Calculated properties

Calculations on an ordered monolayer of the amine C8H19N (R-NH2 → RNH2*, R = octyl) on bare tetragonal SrTiO3(001), TiO2-ended (molecules packed at 3.3 per nm², 1 to a cell) with rev-vdW-DF2 (remark: this kind of calculation missed its lab check; such changes were mostly too negative) yield a work function shift relative to the uncoated surface, from the vacuum potential step in the absence of band bending of -2.14 eV.
Calculations on an O atom (bonded to 2 In and 1 Ga; 2.88 Å from the defect) at an O vacancy with one H 2.8 Å away (charge -1; as H on metal; the missing O was bonded to 3 Ga; the metals nearest to the vacant site are Ga at 1.5 Å, Ga at 1.7 Å, Ga at 2.2 Å, Ga at 3.2 Å and Ga at 3.3 Å) in amorphous In-Ga mixed oxide with a molar In-to-Ga ratio of 1:5 with HSE06 on r2SCAN geometries (remark: such values missed their lab check; a learned potential made the glass; metals trap two of the electrons, and in HSE06 such forms are almost never as stable as charge +1) yield a NQCC C_Q for ¹⁷O of 6.49 MHz.
Calculations on the gas-phase protolysis Ru(C2H5)Cp(CO)2 + H2O2 → Ru(OOH)Cp(CO)2 + C2H6 with PBE0-D3(BJ)//ωB97X-D3(BJ) (remark: the same calculation in ωB97M-V missed its lab check on activation energies) yield an enthalpy change at 298 K from the separated reactants to the singlet activated complex of step 1 of 2 of 151.9 kJ mol⁻¹.
Calculations on Y adatom on free-standing O-doped 1H-MoTe$_2$ monolayer (one upper-face Te replaced by O) with r2SCAN+rVV10 (remark: not checked against measurements; assumes that the spin changes freely; at its deepest site the atom has taken the place of one Mo, which it pushed off) yield a through-plane migration barrier across the sheet from the deepest site of 2.88 eV.